First-principles data

1. complex of one oxygen vacancy and 2 hydrogen atoms near the m-HfO₂(001)/a-SiO₂ interface, interface 1, 0.7 Å deep in the monoclinic HfO₂: TASK (remark: one site in one model; a metastable level in HSE06; the passivant doesn't stay bonded at the defect; a nearby site is lower; a lower state of another sort isn't counted; its depth differs with its charge; the same calculation in HSE06 missed its lab check) (+4/+3) charge transition level above the VBM of monoclinic HfO₂ 2.90 eV